[PBE+D3(BJ)] BiSbSTe2 [C2/m, monoclinic]: average interlayer spacing = 9.680 Å